Formula, Space group, Theory, E_f [eV atom⁻¹]
Ca2IrGa3, P63/mmc, r2SCAN, -0.69
triclinic V2ZnO4, "P1, #1", r2SCAN+U, -2.29